Calculated properties

With r2SCAN+rVV10 with HSE06 band edges, we obtain for Im-3m Ta(100) on Fm-3m CaF2(111), fit 2 (remark: this method failed a lab check: a barrier's change between two metals on one substrate) a Schottky barrier height for electrons of 1.82 eV and a Schottky barrier height for holes of 7.67 eV. With r2SCAN+rVV10, we obtain for I4/mmm In(001) on I-43d Bi4Si3O12(100) a shortest interfacial contact distance of 2.13 Å and an interface dipole of -0.437 eV. With r2SCAN+rVV10, we obtain for SbTe in P-3m1, #164 a work of adhesion to the MgO(001) surface from r2SCAN with the rVV10 van der Waals correction of 0.31 J/m^2 and an interface energy γ_int on MgO(001) from r²SCAN+rVV10 of 1.12 J/m^2. Calculations on Cu(111) (Fm-3m) deposited on Li3As(10-10) (P63/mmc), fit 2 with r2SCAN+rVV10 (remark: this method failed a lab check: work of separation) yield a work of separation W_sep of 1.11 J/m^2. Calculations on the BaZrO3(100) (Pm-3m)/MoTe2(0001) (P63/mmc) interface with r2SCAN+rVV10 with HSE06 band edges yield a valence band offset of the film with respect to the substrate of -1.41 eV and a conduction band offset of the film with respect to the substrate of 2.06 eV. Calculations on Ta4GaC3 in P63/mmc, #194 with r²SCAN yield an epitaxial strain on ZnO(0001) at the optimal symmetry-conserving lattice match of 3.1 %, a MCIA on ZnO(0001) (mismatch ≤ 2%) of 109 Å², a misfit strain for the best simple symmetry-preserving match to ZnO(0001) of 3.1 % and an in-plane strain for the best simple epitaxial match to (0001)-oriented ZnO of 3.1 %. Calculations on Zr2Si(211) (I4/mcm) deposited on TiN(100) (Fm-3m), fit 2 with r2SCAN+rVV10 yield a work of separation W_sep of 2.36 J/m^2, a shortest interfacial contact distance of 2.19 Å and a contact potential difference of 1.26 eV. Calculations on Fm-3m CaS(100) on Pa-3 PtP2(100) with r2SCAN+rVV10 with HSE06 band edges yield a valence band offset of the film with respect to the substrate of -0.493 eV and a conduction band offset of the film with respect to the substrate of 1.15 eV. With r2SCAN+rVV10, we obtain for CuTe(001) (Pmmn) deposited on Co2FeGa(100) (Fm-3m) a work of separation W_sep of 1.64 J/m^2, a shortest interfacial contact distance of 2.44 Å and a contact potential difference of 0.454 eV. Calculations on the junction between AlAsP (43.75% P) and Al0.625Ga0.375As0.9375P0.0625 (substrate: GaAs(001)) with HSE06+SOC yield a conduction band offset of the second layer with respect to the first layer of 0.393 eV, a valence band offset of the first layer with respect to the second layer of -0.344 eV, a calculated energy gap of the first layer of 1.91 eV and a calculated energy gap of the second layer of 1.96 eV. With r2SCAN+rVV10 with HSE06 band edges, we obtain for the HfZrO4(101) (P-1) [baddeleyite (-101)]/Sr2PdO3(001) (Immm) interface a valence band offset of the film with respect to the substrate of -1.60 eV and a conduction band offset of the film with respect to the substrate of 1.73 eV. With r2SCAN+rVV10, we obtain for R-3m PdCoO2(01-12) on R-3 ScCl3(0001) (remark: this method failed a lab check: work of separation) a work of separation W_sep of 0.362 J/m^2. With r2SCAN+rVV10, we obtain for CuAu3(100) (Pm-3m) deposited on Al2O3(100) (C2/m) (remark: this method failed a lab check: work of separation) a work of separation W_sep of 0.659 J/m^2. Calculations on CaMoO4(001) (I41/a) covered by NbP(001) (I41md) with r2SCAN+rVV10 with HSE06 band edges (remark: this method failed a lab check: a barrier's change between two metals on one substrate) yield a Schottky barrier height for electrons of 0.427 eV and a Schottky barrier height for holes of 4.39 eV. Calculations on Pnna BiTaO4(010) on Pmc21 AlInN2(010) [wurtzite (10-10)] with r2SCAN+rVV10 yield a work of separation W_sep of 1.16 J/m^2, a shortest interfacial contact distance of 2.21 Å and an interface dipole of -1.05 eV. Calculations on TiY on amorphous ZrO2 with r²SCAN (remark: a learned potential made the glass; this method failed a lab check: effective work function on HfO₂) yield an EWF of 3.61 eV. With r2SCAN+rVV10 with HSE06 band edges, we obtain for P-4m2 HgCdTe2(001) [zincblende (100)] on P-3m1 SrMg2Sb2(10-11) a valence band offset of the film with respect to the substrate of -0.340 eV and a conduction band offset of the film with respect to the substrate of -1.20 eV. With r2SCAN+rVV10 with HSE06 band edges, we obtain for the KAs(001) (P212121)/CuGaSe2(110) (I-42d) interface a valence band offset of the film with respect to the substrate of 1.11 eV and a conduction band offset of the film with respect to the substrate of 1.09 eV. Calculations on BL Hf3Se2 with r2SCAN+rVV10 (remark: this method failed a lab check: work of separation) yield an ideal work of separation of 0.499 J/m^2. With r2SCAN+rVV10, we obtain for CdS(111)A (F-43m) deposited on InSe(0001) (R3m) a work of separation W_sep of 0.369 J/m^2, a shortest interfacial contact distance of 3.06 Å and an interface dipole of 0.392 eV. With r2SCAN+rVV10, we obtain for Co(0001) on LaAlO3(10−10) (rhombohedral perovskite structure) an interfacial spacing d of 1.54 Å. Calculations on HoNiSb(100) (F-43m) covered by Ag(100) (Fm-3m) with r2SCAN+rVV10 with HSE06 band edges (remark: this method failed a lab check: a barrier's change between two metals on one substrate; 4f levels left out) yield a Schottky barrier height for electrons of 0.208 eV and a Schottky barrier height for holes of 0.206 eV. Calculations on a Mo(110) contact to ML HfS2 with r2SCAN+rVV10 with HSE06 band edges (remark: the sheet didn't stay whole; this method failed a lab check: a barrier's change between two contacts, against spectra) yield a Schottky barrier height for electrons of 0.443 eV and a Schottky barrier height for holes of 1.61 eV. With r2SCAN+rVV10 with HSE06 band edges, we obtain for SrS(100) (Fm-3m) covered by ScPt(110) (Pm-3m) (remark: this method failed a lab check: a barrier's change between two metals on one substrate) a Schottky barrier height for electrons of 0.533 eV and a Schottky barrier height for holes of 2.88 eV.